First-principles data

Calculations on GeSi4C4Sn [Imm2] (-1% biaxial strain in the (001) plane) with PBE yield a longest center-to-vertex distance in the C coordination polyhedron of 1.958 angstrom and a (001) out-of-plane strain of 0.668 %. Calculations on W8SiCN6 [Fmm2] (under uniaxial strain of -2% in the [100] direction) with PBEsol yield a longest center-to-vertex distance in the C coordination polyhedron of 2.396 angstrom and an average strain perpendicular to the loading direction of 0.671 %. With PBEsol, we obtain for ordered Sn0.2Si0.8C [Cm] (under uniaxial strain of +0.5% in the [010] direction) a longest center-to-vertex distance in the C coordination polyhedron of 2.154 angstrom and an average strain perpendicular to the loading direction of -0.083 %. Calculations on ordered Hf0.6Zr0.4C [C2/m] (under uniaxial strain of +0.8% in the [001] direction) with PBE yield a longest center-to-vertex distance in the C coordination polyhedron of 2.353 angstrom and an average strain perpendicular to the loading direction of -0.169 %. With PBE, we obtain for Mo4Ti4C5 [Cm] (biaxial ε_∥ = +2%, (010) plane) a longest center-to-vertex distance in the C coordination polyhedron of 2.214 angstrom and a (010) out-of-plane strain of -1.214 %. Calculations on LiC [Immm] with PBEsol yield a longest center-to-vertex distance in the C coordination polyhedron of 1.259 angstrom. Calculations on Nb2TaCN2 [Imm2] (biaxial ε_∥ = +3%, (001) plane) with r²SCAN yield a longest center-to-vertex distance in the C coordination polyhedron of 2.261 angstrom and a (001) out-of-plane strain of -2.702 %. With PBEsol, we obtain for W2VCN2 [Cm] (biaxial ε_∥ = -3%, (010) plane) a longest center-to-vertex distance in the C coordination polyhedron of 2.143 angstrom and a (010) out-of-plane strain of 1.824 %.